Calculated properties

PBEsol gives hexagonal Sc6RuTe2 (space group P-62m, #189) (-0.75% strain applied along the [1-100] axis) an E(ε) − E(0) of 0.248 meV/atom and a uniaxial stress σ (positive in tension) of -0.421 GPa.

MEAM (force field) predicts that Ti2Ni3 (space group Cmcm) (+1% uniaxial strain along [100]) (remark: doubtful: it relaxed to a cell whose proportions differ from the given one's by over 8%) has an E(ε) − E(0) of 0.258 meV/atom and a uniaxial stress σ (positive in tension) of 0.622 GPa.

Stillinger-Weber (force field) gives tetragonal Hg2Zn3Te5 (space group I-4m2, #119) ((001) in-plane biaxial strain of -3%) an E(ε) − E(0) of 10.30 meV/atom and a mean in-plane stress σ∥ (positive = tensile) of -1.725 GPa.

rVV10 gives triclinic C10H14O4Pt (space group P-1, #2) ((001) in-plane biaxial strain of -2.4%) an E(ε) − E(0) of 1.134 meV/atom and a mean in-plane stress σ∥ (positive = tensile) of -0.889 GPa.

PET-MAD-S 1.6 (machine-learned potential) predicts that rhombohedral Ni2Se3 (space group R-3, #148) ((0001)-plane biaxial strain: -1.5%, cell clamped out of plane) has an E(ε) − E(0) of 5.051 meV/atom and a mean in-plane stress σ∥ (positive = tensile) of -3.167 GPa.

PET-MAD-S 1.6 (machine-learned potential) gives arsenopyrite-type IrN2 ((100) in-plane biaxial strain of -1.5%) an E(ε) − E(0) of 10.73 meV/atom and a mean in-plane stress σ∥ (positive = tensile) of -12.68 GPa.

rVV10 predicts that triclinic C8H14O4 (space group P1, #1) ((010) in-plane biaxial strain of -1%) has an E(ε) − E(0) of 0.125 meV/atom and a mean in-plane stress σ∥ (positive = tensile) of -0.277 GPa.

PET-OMat-S (machine-learned potential) predicts that monoclinic Hf3ZrPd4Ge4 (space group Pm, #6) ((001) in-plane biaxial strain of +0.5%) has an E(ε) − E(0) of 0.683 meV/atom and a mean in-plane stress σ∥ (positive = tensile) of 1.266 GPa.

PET-MAD-S 1.6 (machine-learned potential) gives Al6GaP4As3 (space group R3m) (+1.6% biaxial strain in the (0001) plane) an E(ε) − E(0) of 5.542 meV/atom and a mean in-plane stress σ∥ (positive = tensile) of 2.544 GPa.

PBEsol gives tetragonal Sc5RhPd4 (space group P4/mmm, #123) ((100)-plane biaxial strain: +2%, cell clamped out of plane) (remark: doubtful) an E(ε) − E(0) of 11.72 meV/atom.

PET-OMat-S (machine-learned potential) gives orthorhombic CsPbBr3 (space group Cmcm, #63) (+1% strain applied along the [100] axis) an E(ε) − E(0) of 0.273 meV/atom and a uniaxial stress σ (positive in tension) of 0.215 GPa.

r2SCAN gives trigonal B6PBi3Sb2 (space group P3m1, #156) (+1.6% strain applied along the [1-100] axis) an E(ε) − E(0) of 2.510 meV/atom and a uniaxial stress σ (positive in tension) of 2.837 GPa.

PBEsol gives monoclinic In3Ga3PSb5 (space group Pm, #6) (under uniaxial strain of +2.4% in the [001] direction, other dimensions fixed) an E(ε) − E(0) of 4.953 meV/atom and a uniaxial stress σ (positive in tension) of 2.238 GPa.

PET-OMat-S+D3(BJ) (machine-learned potential) predicts that C54 RuAl2 (under uniaxial strain of +3.6% in the [010] direction, other dimensions fixed) has an E(ε) − E(0) of 15.71 meV/atom and a uniaxial stress σ (positive in tension) of 9.722 GPa.

r2SCAN predicts that orthorhombic Ba3HfTi2O9 (space group Amm2, #38) ((010) in-plane biaxial strain of -2.25%) (remark: doubtful) has an E(ε) − E(0) of 15.85 meV/atom.

PBEsol predicts that orthorhombic In5AlP5Sb (space group Pmm2, #25) (-2% strain applied along the [100] axis) has an E(ε) − E(0) of 2.883 meV/atom and a uniaxial stress σ (positive in tension) of -1.784 GPa.

SevenNet-0 (machine-learned potential) gives tetragonal MgLa2Zn3 (space group P4/mmm, #123) (sheared by +1.5% between the [110] and [001] axes) an E(ε) − E(0) of 0.288 meV/atom and a shearing stress (τ) of 0.233 GPa.

r2SCAN+D3(BJ) gives orthorhombic TiSe5 (space group Cmcm, #63) ((010) in-plane biaxial strain of +1.2%) an E(ε) − E(0) of 2.700 meV/atom and a mean in-plane stress σ∥ (positive = tensile) of 1.567 GPa.

SevenNet-l3i5 (machine-learned potential) gives HfRuGe (space group Pnma) (+1% biaxial strain in the (100) plane) an E(ε) − E(0) of 1.761 meV/atom and a mean in-plane stress σ∥ (positive = tensile) of 1.695 GPa.

PET-OMAD-S (machine-learned potential) predicts that trigonal Ba2AlGaSn2H2 (space group P3m1, #156) (+1.5% strain applied along the [0001] axis) has an E(ε) − E(0) of 0.561 meV/atom and a uniaxial stress σ (positive in tension) of 0.521 GPa.

PET-OMAD-S (machine-learned potential) predicts that tetragonal Ta2WGe2 (space group P4/mbm, #127) ((001) in-plane biaxial strain of -3%) has an E(ε) − E(0) of 26.43 meV/atom and a mean in-plane stress σ∥ (positive = tensile) of -8.973 GPa.

SevenNet-l3i5 (machine-learned potential) gives orthorhombic Cu2CdSiS4 (space group Pmn2_1, #31) ((010) in-plane biaxial strain of -0.75%) an E(ε) − E(0) of 0.772 meV/atom and a mean in-plane stress σ∥ (positive = tensile) of -0.844 GPa.

PBEsol gives rhombohedral GaIn3AlN5 (space group R3m, #160) (-2.25% strain applied along the [11-20] axis) an E(ε) − E(0) of 4.026 meV/atom and a uniaxial stress σ (positive in tension) of -4.245 GPa.

r2SCAN gives WCrNi (space group Imma) (+2% biaxial strain in the (010) plane, other dimensions held) (remark: doubtful) an E(ε) − E(0) of 19.05 meV/atom.

BKS (force field) gives tetragonal SiO2 (space group I4_1/amd, #141) (under uniaxial strain of +1% in the [100] direction, other dimensions fixed) an E(ε) − E(0) of 1.121 meV/atom and a uniaxial stress σ (positive in tension) of 1.755 GPa.

r2SCAN gives rhombohedral Y4HfZr3O14 (space group R-3m, #166) ((0001) in-plane biaxial strain of -1.5%) an E(ε) − E(0) of 6.564 meV/atom and a mean in-plane stress σ∥ (positive = tensile) of -5.214 GPa.

r2SCAN gives monoclinic CoPtNi2Si4 (space group Pm, #6) (+1% strain applied along the [100] axis) (remark: doubtful) an E(ε) − E(0) of 0.884 meV/atom.

PBEsol gives monoclinic AlInB8P6Sb4 (space group Pm, #6) (-1% strain applied along the [010] axis) an E(ε) − E(0) of 1.145 meV/atom and a uniaxial stress σ (positive in tension) of -1.952 GPa.

r2SCAN gives NbCo2 (space group P63/mmc) (-1.5% biaxial strain in the (10-10) plane) (remark: doubtful) an E(ε) − E(0) of 3.905 meV/atom and a mean in-plane stress σ∥ (positive = tensile) of -3.428 GPa.

PBEsol predicts that cubic SrPtF6 (space group Fm-3m, #225) ((001)-plane biaxial strain: +4.5%, cell clamped out of plane) has an E(ε) − E(0) of 27.75 meV/atom and a mean in-plane stress σ∥ (positive = tensile) of 4.308 GPa.

PET-OMAD-S (machine-learned potential) gives tetragonal CsIn3 (space group I-4m2, #119) (-0.5% strain applied along the [001] axis) an E(ε) − E(0) of 0.117 meV/atom and a uniaxial stress σ (positive in tension) of -0.213 GPa.

r2SCAN predicts that orthorhombic Si5Ge4Sn (space group Imm2, #44) (+2.4% strain applied along the [001] axis) has an E(ε) − E(0) of 4.394 meV/atom and a uniaxial stress σ (positive in tension) of 2.723 GPa.